compound & space group & case & functional & remark & result \\
\hline
Pt7In & Fm-3m, No. 225 & - & DFT-PBEsol & doubtful & density of electronic states g(E) within roughly 0.2 eV on either side of the Fermi level 1.103 states/eV per atom \\
Mo2Pd3Au3 & Pmmn, No. 59 & - & DFT-r2SCAN & doubtful & length of lattice vector a 3.984 angstrom; length of lattice vector b 8.109 angstrom; c lattice constant 7.975 angstrom; density 14.21 g/cm³; mean nearest-neighbour (NN) spacing 2.762 angstrom \\
LaCu2O4 & I4_1/a, No. 88 & - & GAM & - & density of electronic states g(E) within roughly 0.4 eV on either side of the Fermi level 0.402 states/eV per atom; spin polarization ratio near the Fermi energy 10.64 %; largest on-site spin moment 0.198 μB \\
Cu2MnHfS4 & I-42m, No. 121 & (010) in-plane biaxial strain of +2%, no out-of-plane cell relaxation & DFT-HSE06 & - & net spin moment 0.0 Bohr magnetons per atom \\